Relaxed structures from a DFT study of the Al vacancy at the perfect basal screw dislocation in AlN (P63mc)

They can include metastable forms and reference structures, such as a clean host or a free molecule. Learned potentials proposed many of the starting structures, and made any amorphous part.

The defect in the dipole's cell (Al287N288, charge +3), relaxed in r2SCAN:
575
Lattice="16.2484 -14.9327 1.5532 16.1962 14.9327 -1.5536 0 0 12.4276" pbc="T T T"
N 22.731 7.131 -0.703
Al 10.155 7.73 -0.565
Al 20.942 7.759 -0.523
N 20.939 9.652 -0.481
N 20.934 4.655 -0.449
Al 11.955 5.265 -0.387
N 11.95 7.156 -0.428
N 17.343 7.158 -0.399
Al 15.545 7.758 -0.37
N 15.547 9.649 -0.353
Al 11.961 10.217 -0.417
Al 17.337 10.254 -0.363
N 15.556 4.666 -0.304
Al 17.34 5.272 -0.333
N 17.334 12.147 -0.283
N 11.932 2.179 -0.179
N 17.344 2.155 -0.193
Al 15.532 2.775 -0.168
Al 15.544 12.734 -0.24
N 20.989 -0.364 0.149
N 15.551 -0.322 0.097
Al 11.947 0.279 0.144
Al 17.309 0.265 0.081
Al 22.775 0.28 0.195
N 3.778 2.211 0.192
Al 29.08 2.787 0.207
N 11.951 -2.811 0.348
N 17.335 -2.804 0.293
Al 15.534 -2.224 0.262
N 10.193 -0.313 0.34
Al 20.989 -2.274 0.424
N 25.433 2.153 0.361
Al 10.165 -2.198 0.493
Al 7.445 2.787 0.528
N 10.147 -5.287 0.608
N 7.445 4.684 0.599
Al 25.451 5.269 0.593
Al 22.782 -4.721 0.695
N 22.761 -2.829 0.687
Al 23.639 7.759 0.831
Al 6.531 -4.668 0.909
N 6.518 -2.773 0.949
N 23.657 4.659 0.905
N 26.415 -5.312 0.991
Al 23.696 2.772 0.951
Al 9.235 5.255 0.968
N 9.228 7.155 0.969
N 20.03 7.166 1.042
Al 26.438 -2.237 1.137
Al 20.021 5.284 1.11
Al 12.852 7.749 1.134
Al 18.234 7.768 1.148
N 12.856 9.639 1.142
Al 20.028 10.257 1.093
N 28.216 -2.825 1.245
Al 4.73 -2.191 1.167
N 20.006 2.147 1.249
N 9.182 2.184 1.23
N 12.858 4.672 1.191
N 18.238 4.667 1.223
Al 14.646 5.269 1.236
N 14.648 7.16 1.183
N 18.236 9.657 1.178
Al 14.646 10.241 1.204
N 26.489 -0.351 1.341
Al 6.477 0.328 1.308
Al 18.215 2.779 1.346
N 14.644 12.136 1.297
Al 18.23 12.743 1.28
N 4.718 -0.295 1.379
N 14.633 2.175 1.401
Al 12.838 2.78 1.359
N 31.794 -0.301 1.473
Al 1.13 0.302 1.479
Al 28.23 0.277 1.464
N 18.261 -0.322 1.638
Al 14.63 0.278 1.63
N 14.666 -12.741 1.691
Al 18.243 -12.136 1.71
N 12.864 -0.316 1.712
Al 20.042 0.269 1.66
N 28.164 2.182 1.745
N 14.644 -2.806 1.828
Al 18.247 -2.233 1.835
Al 4.686 2.808 1.791
N 12.864 -10.252 1.921
N 18.252 -10.236 1.852
Al 14.657 -9.661 1.86
Al 20.044 -9.651 1.946
N 14.643 -7.766 1.919
Al 18.245 -7.181 1.94
N 18.253 -5.279 1.924
Al 14.635 -4.703 1.915
Al 12.848 -2.213 1.874
Al 9.215 0.27 1.887
Al 26.391 2.786 1.903
N 20.043 -7.754 2.039
Al 12.846 -7.18 1.983
N 12.847 -5.288 1.992
Al 20.05 -4.711 2.03
N 20.044 -2.806 1.964
N 23.776 -0.339 2.037
N 6.44 2.181 1.95
N 9.23 -2.783 2.089
N 26.37 4.672 2.104
Al 6.511 5.265 2.143
N 9.233 -7.772 2.157
Al 9.238 -4.682 2.176
Al 23.708 -2.221 2.243
Al 23.687 -7.192 2.273
N 23.695 -5.288 2.263
N 7.445 -5.275 2.432
N 22.723 7.17 2.407
Al 25.495 -4.712 2.521
Al 7.45 -2.185 2.492
Al 22.726 5.283 2.459
Al 10.147 7.746 2.537
N 25.478 -2.814 2.635
N 22.649 2.166 2.611
N 10.164 4.676 2.564
Al 20.932 7.777 2.581
N 20.936 9.665 2.626
N 3.823 -2.783 2.719
N 7.501 -0.293 2.708
N 20.925 4.691 2.662
Al 11.951 5.27 2.72
N 11.943 7.165 2.68
N 17.335 7.169 2.708
Al 15.539 7.764 2.736
Al 11.947 10.23 2.685
Al 17.332 10.258 2.742
Al 29.104 -2.212 2.826
Al 25.474 0.25 2.837
Al 10.153 2.788 2.774
Al 20.898 2.81 2.768
N 15.542 4.674 2.805
Al 17.324 5.282 2.768
N 15.541 9.655 2.755
N 17.325 12.151 2.825
N 11.932 2.18 2.928
N 17.31 2.176 2.919
Al 15.515 2.783 2.937
Al 15.534 12.738 2.867
N 2.028 -0.292 3.007
N 29.113 -0.314 3.004
Al 3.808 0.316 2.985
Al 30.889 0.292 3.044
Al 17.305 0.283 3.145
N 17.349 -12.732 3.243
N 15.541 -0.316 3.199
N 20.952 -0.327 3.237
Al 11.945 0.28 3.249
Al 15.562 -12.145 3.26
Al 22.693 0.346 3.294
N 3.777 2.209 3.303
Al 29.07 2.787 3.307
N 15.558 -10.246 3.399
Al 17.349 -9.654 3.412
N 17.339 -2.801 3.392
Al 15.538 -2.217 3.362
N 10.192 -0.313 3.447
N 25.395 2.172 3.434
N 20.96 -10.223 3.497
Al 11.965 -9.657 3.499
N 11.941 -7.764 3.545
N 17.343 -7.755 3.484
Al 15.543 -7.18 3.471
N 15.547 -5.283 3.467
Al 17.336 -4.702 3.465
N 11.952 -2.807 3.455
Al 20.966 -2.238 3.512
Al 20.965 -7.18 3.605
N 20.974 -5.274 3.589
Al 11.944 -4.698 3.551
Al 10.165 -2.197 3.598
Al 7.446 2.79 3.635
Al 10.149 -7.166 3.691
N 10.149 -5.274 3.716
N 7.446 4.688 3.705
Al 25.452 5.291 3.687
N 22.758 -7.762 3.797
Al 22.772 -4.688 3.782
N 22.751 -2.779 3.789
Al 23.64 7.781 3.936
Al 6.531 -4.666 4.013
Al 23.67 2.83 3.989
N 23.653 4.701 4.002
N 26.397 -5.287 4.091
N 6.52 -2.771 4.055
Al 9.234 5.265 4.072
N 9.222 7.17 4.074
Al 26.406 -2.212 4.227
Al 20.004 5.319 4.206
N 20.021 7.193 4.151
Al 12.846 7.759 4.24
N 12.845 9.654 4.247
Al 20.025 10.262 4.2
N 28.186 -2.808 4.349
Al 4.731 -2.192 4.273
N 9.182 2.184 4.338
N 12.854 4.677 4.299
N 18.225 4.69 4.33
Al 14.639 5.277 4.344
N 14.642 7.169 4.292
Al 18.226 7.782 4.253
N 18.232 9.668 4.284
Al 14.638 10.249 4.31
N 26.41 -0.318 4.406
Al 6.479 0.331 4.413
N 19.965 2.193 4.363
Al 18.18 2.806 4.442
N 14.624 12.146 4.404
Al 18.229 12.745 4.384
N 4.721 -0.296 4.486
N 14.626 2.18 4.513
Al 12.832 2.784 4.468
N 31.775 -0.297 4.583
Al 1.119 0.304 4.587
Al 19.946 0.308 4.633
Al 28.18 0.282 4.552
N 18.203 -0.312 4.738
Al 14.619 0.281 4.728
N 14.657 -12.74 4.796
Al 18.244 -12.134 4.82
N 12.857 -0.315 4.819
N 28.141 2.184 4.841
N 14.647 -2.804 4.933
Al 18.233 -2.226 4.934
Al 4.685 2.816 4.898
N 12.865 -10.252 5.028
N 18.255 -10.232 4.959
Al 14.658 -9.66 4.967
Al 20.046 -9.643 5.047
N 14.644 -7.764 5.024
Al 18.244 -7.176 5.043
N 18.249 -5.273 5.032
Al 14.637 -4.701 5.015
Al 12.849 -2.211 4.98
Al 9.216 0.27 4.995
Al 26.376 2.798 4.978
N 20.045 -7.741 5.141
Al 12.848 -7.177 5.09
N 12.849 -5.285 5.099
Al 20.043 -4.7 5.102
N 20.033 -2.8 5.065
N 6.439 2.188 5.058
N 9.232 -2.776 5.197
N 23.708 -0.294 5.192
N 26.362 4.679 5.199
Al 6.511 5.271 5.244
N 9.234 -7.754 5.26
Al 9.239 -4.673 5.285
Al 23.682 -7.171 5.37
N 23.681 -5.254 5.367
Al 23.684 -2.185 5.355
N 7.447 -5.26 5.542
N 22.723 7.192 5.514
Al 25.486 -4.687 5.622
Al 7.449 -2.184 5.598
Al 22.721 5.318 5.554
Al 10.146 7.756 5.64
N 25.453 -2.78 5.742
N 22.61 2.261 5.65
N 10.162 4.678 5.668
Al 20.928 7.783 5.693
N 20.933 9.67 5.736
N 3.822 -2.779 5.825
N 7.501 -0.29 5.816
Al 20.868 2.899 5.82
N 20.916 4.747 5.76
Al 11.949 5.274 5.827
N 11.939 7.17 5.785
N 17.335 7.182 5.819
Al 15.537 7.771 5.844
Al 11.942 10.243 5.793
Al 17.332 10.26 5.85
Al 29.079 -2.203 5.931
Al 25.431 0.283 5.932
Al 10.152 2.79 5.88
N 15.544 4.68 5.913
Al 17.322 5.301 5.876
N 15.541 9.661 5.858
N 17.327 12.153 5.929
N 11.931 2.182 6.039
N 17.309 2.185 6.041
Al 15.504 2.791 6.048
Al 15.536 12.74 5.968
N 2.028 -0.289 6.109
N 29.053 -0.305 6.11
Al 3.808 0.319 6.088
Al 17.245 0.292 6.228
Al 30.857 0.29 6.15
Al 22.469 0.489 6.224
N 15.515 -0.32 6.309
N 20.83 -0.32 6.254
N 17.342 -12.728 6.35
Al 15.553 -12.147 6.367
Al 11.948 0.281 6.361
N 3.776 2.214 6.408
Al 29.05 2.779 6.412
N 15.556 -10.247 6.508
Al 17.346 -9.653 6.516
N 17.342 -2.792 6.506
Al 15.53 -2.221 6.472
N 25.391 2.182 6.518
N 20.958 -10.209 6.605
Al 11.963 -9.657 6.603
N 17.34 -7.753 6.587
Al 15.539 -7.179 6.577
N 15.541 -5.28 6.574
Al 17.322 -4.697 6.562
N 11.954 -2.805 6.563
Al 20.94 -2.217 6.61
N 10.194 -0.31 6.558
N 11.94 -7.763 6.651
Al 20.97 -7.174 6.696
N 20.977 -5.254 6.679
Al 11.945 -4.696 6.659
Al 10.166 -2.195 6.708
Al 7.443 2.797 6.741
Al 10.15 -7.16 6.798
N 10.15 -5.269 6.825
N 7.441 4.7 6.812
Al 25.462 5.295 6.792
N 22.757 -7.754 6.894
Al 22.774 -4.664 6.891
N 22.742 -2.711 6.93
Al 23.718 2.883 6.984
Al 6.53 -4.664 7.124
N 23.652 4.717 7.091
Al 23.639 7.774 7.052
N 26.392 -5.27 7.19
N 6.519 -2.769 7.164
Al 9.235 5.262 7.178
N 9.224 7.165 7.176
Al 26.371 -2.19 7.347
Al 20.024 5.307 7.335
N 20.03 7.182 7.273
Al 12.849 7.758 7.343
N 12.852 9.652 7.343
Al 20.026 10.264 7.31
Al 4.731 -2.19 7.379
N 9.179 2.189 7.445
N 19.985 2.243 7.449
N 12.858 4.677 7.404
N 18.234 4.707 7.439
N 14.645 7.169 7.399
Al 18.231 7.778 7.367
N 18.235 9.665 7.392
Al 14.644 10.249 7.415
N 28.159 -2.786 7.462
Al 6.478 0.334 7.518
Al 19.761 0.451 7.453
Al 14.643 5.278 7.455
N 14.639 12.143 7.505
Al 18.229 12.747 7.49
N 4.72 -0.293 7.591
N 26.283 -0.29 7.575
N 14.631 2.18 7.627
Al 12.835 2.784 7.577
Al 18.16 2.847 7.561
N 31.778 -0.295 7.673
Al 1.12 0.307 7.685
Al 28.137 0.279 7.681
N 18.198 -0.318 7.849
N 14.64 -12.742 7.901
Al 18.244 -12.128 7.924
N 12.865 -0.314 7.934
Al 14.629 0.282 7.854
N 14.648 -2.802 8.046
N 28.126 2.176 7.953
Al 4.684 2.82 8.001
N 12.855 -10.258 8.135
N 18.259 -10.22 8.064
Al 14.65 -9.663 8.073
N 14.64 -7.765 8.13
Al 18.229 -7.181 8.148
N 18.228 -5.274 8.133
Al 14.635 -4.7 8.127
Al 12.849 -2.21 8.091
Al 18.228 -2.23 8.057
Al 9.215 0.272 8.103
Al 26.36 2.773 8.11
Al 20.048 -9.626 8.155
N 20.049 -7.701 8.249
Al 12.844 -7.179 8.199
N 12.848 -5.287 8.208
Al 19.999 -4.743 8.155
N 20.046 -2.77 8.193
N 22.861 0.675 8.229
N 6.437 2.191 8.162
N 9.23 -2.779 8.306
N 26.349 4.657 8.305
N 9.234 -7.756 8.367
Al 9.238 -4.677 8.396
Al 6.506 5.283 8.352
Al 23.69 -7.185 8.463
N 23.696 -5.269 8.455
Al 23.655 -2.225 8.534
N 22.725 7.152 8.63
N 7.444 -5.265 8.654
Al 25.498 -4.685 8.731
Al 7.449 -2.182 8.706
N 23.722 -0.14 8.686
N 22.796 2.05 8.668
Al 22.745 5.267 8.687
Al 10.152 7.743 8.743
N 10.165 4.677 8.774
Al 20.939 7.78 8.804
N 20.938 9.665 8.843
N 3.822 -2.777 8.933
N 25.435 -2.76 8.868
N 7.499 -0.288 8.922
N 20.958 4.63 8.872
Al 11.953 5.27 8.934
N 11.946 7.165 8.89
N 17.339 7.173 8.931
Al 11.96 10.225 8.899
Al 29.098 -2.203 9.035
Al 10.153 2.79 8.987
Al 20.932 2.76 8.959
N 15.554 4.673 9.02
Al 17.332 5.292 8.997
Al 15.541 7.766 8.953
N 15.545 9.656 8.964
Al 17.336 10.257 8.958
N 17.332 12.15 9.036
N 11.931 2.181 9.145
N 17.332 2.178 9.143
Al 15.541 12.737 9.075
N 2.027 -0.287 9.211
N 29.096 -0.306 9.19
Al 3.808 0.32 9.192
Al 30.881 0.292 9.243
Al 15.52 2.783 9.161
Al 25.52 0.31 9.319
N 15.56 -0.314 9.424
Al 17.319 0.293 9.391
N 17.341 -12.724 9.452
Al 15.549 -12.146 9.467
Al 11.947 0.28 9.469
N 3.775 2.215 9.511
Al 29.058 2.784 9.518
N 15.553 -10.247 9.611
Al 17.343 -9.656 9.623
N 17.345 -2.801 9.615
Al 15.536 -2.217 9.583
N 20.957 -10.202 9.706
Al 11.953 -9.665 9.712
N 17.337 -7.756 9.693
Al 15.535 -7.182 9.685
N 15.541 -5.284 9.682
Al 17.323 -4.707 9.686
N 11.951 -2.809 9.67
N 10.193 -0.311 9.664
N 25.449 2.166 9.701
N 11.935 -7.771 9.759
Al 20.96 -7.146 9.814
N 20.961 -5.117 9.804
Al 11.942 -4.7 9.767
Al 20.961 -2.926 9.801
Al 10.165 -2.196 9.815
Al 7.442 2.796 9.842
Al 10.143 -7.177 9.914
N 10.147 -5.282 9.936
N 7.443 4.701 9.912
Al 25.434 5.228 9.908
N 22.748 -7.721 10
Al 22.861 -4.76 10.028
N 22.769 -2.831 10.044
Al 6.532 -4.663 10.232
N 23.632 4.554 10.2
Al 23.639 7.763 10.159
N 26.405 -5.289 10.286
N 6.519 -2.769 10.271
Al 23.703 2.627 10.309
Al 9.239 5.257 10.286
N 9.236 7.158 10.284
Al 20.042 5.277 10.434
N 20.035 7.156 10.364
Al 20.03 10.26 10.417
Al 4.73 -2.189 10.487
Al 26.438 -2.223 10.482
N 9.179 2.189 10.55
N 12.861 4.672 10.51
N 18.262 4.656 10.541
N 14.649 7.16 10.505
Al 12.852 7.748 10.454
Al 18.239 7.77 10.473
N 12.858 9.638 10.456
N 18.24 9.658 10.499
Al 14.649 10.241 10.524
N 28.214 -2.82 10.561
Al 6.478 0.334 10.625
N 20.078 2.069 10.553
Al 14.647 5.27 10.561
N 14.653 12.134 10.615
Al 18.231 12.744 10.599
N 4.718 -0.292 10.697
N 26.533 -0.345 10.696
N 14.635 2.175 10.729
Al 12.838 2.78 10.683
Al 18.225 2.778 10.659
N 31.786 -0.296 10.779
Al 1.126 0.305 10.792
Al 28.259 0.286 10.795
N 14.647 -12.74 11.004
Al 18.242 -12.129 11.029
N 12.869 -0.316 11.036
N 18.27 -0.342 10.961
Al 14.635 0.278 10.955
N 14.647 -2.806 11.149
N 28.172 2.184 11.072
Al 4.682 2.815 11.107
N 12.855 -10.256 11.238
N 18.256 -10.222 11.17
Al 14.651 -9.664 11.179
N 14.641 -7.767 11.238
Al 14.634 -4.704 11.235
Al 18.237 -2.254 11.166
Al 12.849 -2.213 11.196
Al 9.214 0.272 11.209
Al 20.046 -9.63 11.258
N 20.048 -7.708 11.344
Al 12.844 -7.183 11.304
Al 18.224 -7.194 11.261
N 12.848 -5.29 11.313
N 18.221 -5.296 11.252
N 20.009 -2.867 11.347
Al 19.919 0.359 11.258
N 6.438 2.191 11.266
Al 26.402 2.781 11.259
Al 19.996 -4.785 11.431
N 9.229 -2.781 11.412
N 26.362 4.665 11.426
N 9.221 -7.8 11.477
Al 9.237 -4.678 11.502
N 23.969 -0.441 11.527
Al 6.512 5.258 11.466
Al 23.694 -7.207 11.599
N 23.713 -5.306 11.597
Al 23.763 -2.246 11.623
N 7.445 -5.275 11.757
Al 7.448 -2.182 11.814
Al 22.743 5.232 11.779
Al 25.523 -4.736 11.853
N 10.165 4.675 11.883
N 25.525 -2.865 11.972
N 3.824 -2.781 12.041
N 7.498 -0.288 12.029
N 22.698 2.117 11.951
Al 29.115 -2.215 12.148
Al 10.153 2.788 12.093
Al 20.969 2.788 12.116
N 2.028 -0.29 12.321
N 29.138 -0.318 12.325
Al 25.544 0.218 12.257
Al 3.809 0.317 12.302
Al 30.906 0.291 12.365
N 17.345 -12.728 12.558
Al 15.555 -12.146 12.574
N 15.553 -10.248 12.717
Al 17.345 -9.66 12.735
N 20.954 -10.211 12.81
Al 11.959 -9.662 12.82
N 17.34 -7.762 12.809
Al 15.539 -7.184 12.794
N 15.538 -5.286 12.791
Al 17.32 -4.707 12.802
N 11.938 -7.769 12.865
Al 20.971 -7.201 12.943
N 20.979 -5.302 12.934
Al 11.942 -4.703 12.872
Al 10.143 -7.184 13.012
N 22.763 -7.773 13.118
